First-principles data

Crystal; Symmetry; Case; Functional; Remark; Surface energy γ [J/m²]
LiCl·H2O(112) surface; Cmcm; -; r2SCAN+rVV10; perhaps lowered by a distortion; 0.16
Cu2ZnSiTe4; Pc; (230) surface; DFT-r2SCAN; -; 0.34
Zn2Sc3In5Sn2O18; P3; (01-11) surface; DFT-r2SCAN; may be polar; 1.56
HgCd3Te4; P-43m; (310) surface; r2SCAN+rVV10; -; 0.44
silver(I) selenide (Ag2Se); P2_1/c; (11-1) facet; DFT-r2SCAN; -; 0.29
Tc3Co(0001) surface; P6_3/mmc; -; DFT-r2SCAN; -; 2.62
nickel monoboride (NiB); P6_3/mmc; (10-13) facet, ISPIN = 1; DFT-PBEsol; perhaps lowered by a distortion; 1.06
EuAl3(10-12) surface; P6_3/mmc; -; DFT-r2SCAN; -; 0.97
SnTe3(102) surface; P4/mmm; -; r2SCAN+rVV10; perhaps lowered by a distortion; 0.30
Pb2Ac2O7; Fd-3m; (211) surface; r2SCAN+rVV10; may be polar; 1.59
YNi4As2; P42/mnm; (201) surface, no spin; DFT-r2SCAN; -; 1.48
tantalum triselenide (TaSe3); P2_1/m; (100) facet; r2SCAN+D4; -; 0.26